First-principles data

With ωB97M-V//ωB97X-D3(BJ), we obtain for the gas-phase reaction HfCp2Cl2 + cyclo[NHSiH2NHSiH2] → Hf(cyclo[NSiH2NHSiH2])CpCl2 + CpH (second reactant: a molecular model of a silazane ring of two Si; surface modeled: silicon nitride) an Eckart-barrier tunneling enhancement factor at the highest saddle point at 100 °C of 2.8, an Eckart-barrier tunneling enhancement factor at the highest saddle point at 200 °C of 1.8, an Eckart-barrier tunneling enhancement factor at the highest saddle point at 300 °C of 1.5 and an Eckart-barrier tunneling enhancement factor at the highest saddle point at 400 °C of 1.3. Calculations on the bimolecular oxidative-addition reaction between RuCl2(CO)2(g) and Si2H6(g) producing Ru(SiH3)2Cl2(CO)2(g) with ωB97M-V//ωB97X-D3(BJ) yield an Eckart-barrier tunnelling transmission coefficient at 100 °C for the highest saddle point along the triplet reaction path of 1, an Eckart-barrier tunnelling transmission coefficient at 200 °C for the highest saddle point along the triplet reaction path of 1, an Eckart-barrier tunnelling transmission coefficient at 300 °C for the highest saddle point along the triplet reaction path of 1 and an Eckart-barrier tunnelling transmission coefficient at 400 °C for the highest saddle point along the triplet reaction path of 1. With ωB97M-V//ωB97X-D3(BJ), we obtain for GeH4 + Al(CH3)3 → GeH3CH3 + AlH(CH3)2 (gas-phase ligand exchange) an Eckart-barrier tunneling enhancement factor at the highest saddle point at 100 °C of 1.1, an Eckart-barrier tunneling enhancement factor at the highest saddle point at 200 °C of 1.1, an Eckart-barrier tunneling enhancement factor at the highest saddle point at 300 °C of 1 and an Eckart-barrier tunneling enhancement factor at the highest saddle point at 400 °C of 1. Calculations on the gas-phase reaction Hf(CH3)2Cp2 + Si(NH2)4 → Hf(CH3)(NH2)Cp2 + Si(CH3)(NH2)3 (second reactant: a molecular model of an amino group; surface modeled: silicon nitride) with ωB97M-V//ωB97X-D3(BJ) (remark: another of the model's groups binds in the highest saddle, which may lie too low) yield an Eckart-barrier tunneling enhancement factor at the highest saddle point at 100 °C of 1, an Eckart-barrier tunneling enhancement factor at the highest saddle point at 200 °C of 1, an Eckart-barrier tunneling enhancement factor at the highest saddle point at 300 °C of 1 and an Eckart-barrier tunneling enhancement factor at the highest saddle point at 400 °C of 1. Calculations on the gas-phase reaction between Ga(CH3)3 and CH3 yielding Ga(CH2)(CH3)2 and CH4 by abstraction with ωB97M-V//ωB97X-D3(BJ) yield an Eckart-barrier tunneling enhancement factor at the highest saddle point at 100 °C of 9.8, an Eckart-barrier tunneling enhancement factor at the highest saddle point at 200 °C of 3.7, an Eckart-barrier tunneling enhancement factor at the highest saddle point at 300 °C of 2.4 and an Eckart-barrier tunneling enhancement factor at the highest saddle point at 400 °C of 1.9. With ωB97M-V//ωB97X-D3(BJ), we obtain for the gas-phase reaction Ru(C2H5)Cp(CO) + SiH3NHSiH3 → RuH(N(SiH3)2)(C2H5)Cp(CO) (second reactant: a molecular model of an imide bridge; surface modeled: silicon nitride) an Eckart-barrier tunneling enhancement factor at the highest saddle point at 100 °C of 1.8, an Eckart-barrier tunneling enhancement factor at the highest saddle point at 200 °C of 1.5, an Eckart-barrier tunneling enhancement factor at the highest saddle point at 300 °C of 1.3 and an Eckart-barrier tunneling enhancement factor at the highest saddle point at 400 °C of 1.2. With ωB97M-V//ωB97X-D3(BJ), we obtain for the addition reaction MoO2Cl2 + NH3 → Mo(NH2O)(OH)Cl2 in the gas phase (remark: spin-contaminated) an Eckart tunneling correction factor for the highest transition state on the singlet pathway at 100 °C of 2.2, an Eckart tunneling correction factor for the highest transition state on the singlet pathway at 200 °C of 1.6, an Eckart tunneling correction factor for the highest transition state on the singlet pathway at 300 °C of 1.4 and an Eckart tunneling correction factor for the highest transition state on the singlet pathway at 400 °C of 1.2. Calculations on SiF4 + AlCl3 → SiClF3 + AlCl2F (gas-phase ligand exchange) with ωB97M-V//ωB97X-D3(BJ) yield an Eckart-barrier tunneling enhancement factor at the highest saddle point at 100 °C of 1, an Eckart-barrier tunneling enhancement factor at the highest saddle point at 200 °C of 1, an Eckart-barrier tunneling enhancement factor at the highest saddle point at 300 °C of 1 and an Eckart-barrier tunneling enhancement factor at the highest saddle point at 400 °C of 1. With ωB97M-V//ωB97X-D3(BJ), we obtain for the gas-phase reaction between ZrF4 and SiH3 yielding ZrF3 and SiH3F by abstraction an Eckart-barrier tunneling enhancement factor at the highest saddle point at 100 °C of 1, an Eckart-barrier tunneling enhancement factor at the highest saddle point at 200 °C of 1, an Eckart-barrier tunneling enhancement factor at the highest saddle point at 300 °C of 1 and an Eckart-barrier tunneling enhancement factor at the highest saddle point at 400 °C of 1. Calculations on the reaction of TiI4 with H2O2 to form Ti(OOH)I3 and HI in the gas phase with ωB97M-V//ωB97X-D3(BJ) yield an Eckart-barrier tunneling enhancement factor at the highest saddle point at 100 °C of 1.2, an Eckart-barrier tunneling enhancement factor at the highest saddle point at 200 °C of 1.1, an Eckart-barrier tunneling enhancement factor at the highest saddle point at 300 °C of 1.1 and an Eckart-barrier tunneling enhancement factor at the highest saddle point at 400 °C of 1.1. Calculations on the gas-phase protolysis TiI4 + CH3CH(CH3)OH → Ti(CH3CH(CH3)O)I3 + HI with ωB97M-V//ωB97X-D3(BJ) yield an Eckart-barrier tunneling enhancement factor at the highest saddle point at 100 °C of 1.7, an Eckart-barrier tunneling enhancement factor at the highest saddle point at 200 °C of 1.4, an Eckart-barrier tunneling enhancement factor at the highest saddle point at 300 °C of 1.3 and an Eckart-barrier tunneling enhancement factor at the highest saddle point at 400 °C of 1.2. Calculations on the gas-phase protolysis Ni(CH2CHCH2)Cp + HCOOH → Ni(CH2CHCH2)(HCOO) + CpH with ωB97M-V//ωB97X-D3(BJ) yield an Eckart-barrier tunneling enhancement factor at the highest saddle point at 100 °C of 4.5, an Eckart-barrier tunneling enhancement factor at the highest saddle point at 200 °C of 2.5, an Eckart-barrier tunneling enhancement factor at the highest saddle point at 300 °C of 1.8 and an Eckart-barrier tunneling enhancement factor at the highest saddle point at 400 °C of 1.6. Calculations on the gas-phase metathesis [Ni(acac)2] + AlH3 → [NiH(acac)] + AlH2(acac) (acac: acetylacetonate) with ωB97M-V//ωB97X-D3(BJ) yield an Eckart-barrier tunneling enhancement factor at the highest saddle point at 100 °C of 1, an Eckart-barrier tunneling enhancement factor at the highest saddle point at 200 °C of 1, an Eckart-barrier tunneling enhancement factor at the highest saddle point at 300 °C of 1 and an Eckart-barrier tunneling enhancement factor at the highest saddle point at 400 °C of 1. With ωB97M-V//ωB97X-D3(BJ), we obtain for the ligand-exchange channel of the gas-phase WCl5 + SiH3N(CH3)2 reaction leading to W(N(CH3)2)Cl4 + SiH3Cl an Eckart-barrier tunneling enhancement factor at the highest saddle point at 100 °C of 1, an Eckart-barrier tunneling enhancement factor at the highest saddle point at 200 °C of 1, an Eckart-barrier tunneling enhancement factor at the highest saddle point at 300 °C of 1 and an Eckart-barrier tunneling enhancement factor at the highest saddle point at 400 °C of 1. With ωB97M-V//ωB97X-D3(BJ) (ωB97X-V for some structures), we obtain for the gas-phase reaction MoOF4 + Si(OH)3(Si(OH)3) → MoO(Si(OH)3)F3 + SiF(OH)3 (second reactant: a molecular model of an oxygen vacancy, which is an Si-Si bond; surface modeled: silica) (remark: another of the model's groups binds in the highest saddle, which may lie too low) an Eckart-barrier tunneling enhancement factor at the highest saddle point at 100 °C of 1, an Eckart-barrier tunneling enhancement factor at the highest saddle point at 200 °C of 1, an Eckart-barrier tunneling enhancement factor at the highest saddle point at 300 °C of 1 and an Eckart-barrier tunneling enhancement factor at the highest saddle point at 400 °C of 1. With ωB97M-V//ωB97X-D3(BJ) (ωB97X-V for some structures), we obtain for the gas-phase oxidative addition MoCp(CO)(NO) + H2O → MoHCp(OH)(CO)(NO) an Eckart-barrier tunneling enhancement factor at the highest saddle point at 100 °C of 2.4, an Eckart-barrier tunneling enhancement factor at the highest saddle point at 200 °C of 1.8, an Eckart-barrier tunneling enhancement factor at the highest saddle point at 300 °C of 1.5 and an Eckart-barrier tunneling enhancement factor at the highest saddle point at 400 °C of 1.3. Calculations on the gas-phase oxidative addition Rh(C2H4)2(acac) + H2O → RhH(C2H4)2(acac)(OH) (acac: acetylacetonate) with ωB97M-V//ωB97X-D3(BJ) yield an Eckart-barrier tunneling enhancement factor at the highest saddle point at 100 °C of 4.5, an Eckart-barrier tunneling enhancement factor at the highest saddle point at 200 °C of 2.4, an Eckart-barrier tunneling enhancement factor at the highest saddle point at 300 °C of 1.8 and an Eckart-barrier tunneling enhancement factor at the highest saddle point at 400 °C of 1.5. Calculations on the gas-phase conversion of MoOCl4 to MoO(N(CH3)2)Cl3 by SiH3N(CH3)2 with SiH3Cl as the byproduct with ωB97M-V//ωB97X-D3(BJ) yield an Eckart-barrier tunneling enhancement factor at the highest saddle point at 100 °C of 1, an Eckart-barrier tunneling enhancement factor at the highest saddle point at 200 °C of 1, an Eckart-barrier tunneling enhancement factor at the highest saddle point at 300 °C of 1 and an Eckart-barrier tunneling enhancement factor at the highest saddle point at 400 °C of 1. Calculations on the gas-phase reaction between WOCl4 and CH3 yielding WOCl3 and CH3Cl by abstraction with ωB97M-V//ωB97X-D3(BJ) yield an Eckart-barrier tunneling enhancement factor at the highest saddle point at 100 °C of 1.1, an Eckart-barrier tunneling enhancement factor at the highest saddle point at 200 °C of 1.1, an Eckart-barrier tunneling enhancement factor at the highest saddle point at 300 °C of 1 and an Eckart-barrier tunneling enhancement factor at the highest saddle point at 400 °C of 1. Calculations on the gas-phase reaction MoCl5 + Si(OH)2(OSiH3)2 → Mo(OSi(OH)(OSiH3)2)Cl4 + HCl (second reactant: a molecular model of a geminal silanol; surface modeled: silica) with ωB97M-V//ωB97X-D3(BJ) yield an Eckart-barrier tunneling enhancement factor at the highest saddle point at 100 °C of 1, an Eckart-barrier tunneling enhancement factor at the highest saddle point at 200 °C of 1, an Eckart-barrier tunneling enhancement factor at the highest saddle point at 300 °C of 1 and an Eckart-barrier tunneling enhancement factor at the highest saddle point at 400 °C of 1. Calculations on the gas-phase protolysis Pt(CH3)3Cp + HCl → Pt(CH3)2CpCl + CH4 with ωB97M-V//ωB97X-D3(BJ) yield an Eckart-barrier tunneling enhancement factor at the highest saddle point at 100 °C of 1.1, an Eckart-barrier tunneling enhancement factor at the highest saddle point at 200 °C of 1.1, an Eckart-barrier tunneling enhancement factor at the highest saddle point at 300 °C of 1 and an Eckart-barrier tunneling enhancement factor at the highest saddle point at 400 °C of 1. Calculations on RhCl(CO)2 + SiH2Cl2 → RhH(CO)2 + SiHCl3 (gas-phase ligand exchange) with ωB97M-V//ωB97X-D3(BJ) yield an Eckart-barrier tunneling enhancement factor at the highest saddle point at 100 °C of 1, an Eckart-barrier tunneling enhancement factor at the highest saddle point at 200 °C of 1, an Eckart-barrier tunneling enhancement factor at the highest saddle point at 300 °C of 1 and an Eckart-barrier tunneling enhancement factor at the highest saddle point at 400 °C of 1. Calculations on the bimolecular oxidative-addition reaction between RhCl3(g) and NH3(g) producing RhH(NH2)Cl3(g) with ωB97M-V//ωB97X-D3(BJ) yield an Eckart-barrier tunnelling transmission coefficient at 100 °C for the highest saddle point along the triplet reaction path of 2.3, an Eckart-barrier tunnelling transmission coefficient at 200 °C for the highest saddle point along the triplet reaction path of 1.7, an Eckart-barrier tunnelling transmission coefficient at 300 °C for the highest saddle point along the triplet reaction path of 1.4 and an Eckart-barrier tunnelling transmission coefficient at 400 °C for the highest saddle point along the triplet reaction path of 1.3. With ωB97M-V//ωB97X-D3(BJ), we obtain for the reaction of SiH2I2 with HCOOH to form SiHI2OCHO and H2 in the gas phase an Eckart-barrier tunneling enhancement factor at the highest saddle point at 100 °C of 2.3, an Eckart-barrier tunneling enhancement factor at the highest saddle point at 200 °C of 1.6, an Eckart-barrier tunneling enhancement factor at the highest saddle point at 300 °C of 1.4 and an Eckart-barrier tunneling enhancement factor at the highest saddle point at 400 °C of 1.3.